First-principles data

At the r²SCAN level, Sr2AcYO4I2 (space group Amm2) shows an atomic volume of 24.5 Å3/atom.